Ni4FeRu3 (R-3m), nickel-site cobalt (Co(Ni)) (next to 6 Ni and 6 Ru), 6.25% Co substitution by GGA-PBE -> density of states N(E) averaged over approximately EF ± 0.4 eV 1.419 states/eV per atom, spin polarization P close to the Fermi level -12.98 %, total spin magnetic moment of the cell 18.84 μB, largest atomic spin magnetic moment 2.601 μB
beta-zirconium (Im-3m) by r²SCAN -> density of states N(E) averaged over approximately EF ± 0.4 eV 1.820 states/eV per atom
HfTi2N3 (P-3m1), hafnium-site zirconium (Zr(Hf)), 1 of 4 replaced by RPBE -> density of states N(E) averaged over approximately EF ± 0.4 eV 0.378 states/eV per atom
Si3P4 (I-43d) by GGA-PBE -> density of states N(E) averaged over approximately EF ± 0.4 eV 0.257 states/eV per atom